First-principles data

At the transition-state theory on rev-vdW-DF2//r2SCAN+rVV10 level, Si(NCO)4 adsorbed on non-crystalline SiO2 with 4.1 surface OH groups per square nanometer (1.45 nm² periodic slab, gas held at 10 Pa) (remark: not checked against measurements; one patch of a glass that a learned potential made; the reference surface relaxed to a lower form; the slab has a lower form) shows a log10 of the equilibrium fractional coverage by the intact molecule, ignoring reactions (250 °C) of -7.5.
At the transition-state theory on rev-vdW-DF2//r2SCAN+rVV10 level, bis(ethylcyclopentadienyl)ruthenium adsorbed on a full inhibitor layer of isopropanol (bound by iPrOH → C3H7O* + ½ H2; 3.8 per nm²) on bare ruthenium(0001) (1.57 nm² periodic slab, gas held at 10 Pa) (remark: not checked against measurements; with estimated vibrations) shows a log10 of the equilibrium fractional coverage by the intact molecule, ignoring reactions (250 °C) of -10.0.
According to transition-state theory on ωB97M-V//r2SCAN+rVV10, trichloro(cyclopentadienyl)hafnium adsorbed on amorphous Si3N4 film surface with NH2 and NH site densities of 4.3 and 4.3 nm⁻², respectively (1.16 nm² periodic slab, gas held at 10 Pa) (remark: not checked against measurements; one patch of a glass that a learned potential made; the slab has a lower form) has a log10 of the equilibrium fractional coverage by the intact molecule, ignoring reactions (250 °C) of -1.1.
At the transition-state theory on optB88-vdW//r2SCAN+rVV10 level, (cyclopentadienyl)trimethoxohafnium adsorbed on a full inhibitor layer of acetic acid (bound by AcOH → C2H3O2* + ½ H2; 7.4 per nm²), less one molecule per cell, on bare tungsten(110) (1.48 nm² periodic slab, gas held at 10 Pa) (remark: not checked against measurements; with estimated vibrations) shows a log10 of the equilibrium fractional coverage by the intact molecule, ignoring reactions (250 °C) of -10.6.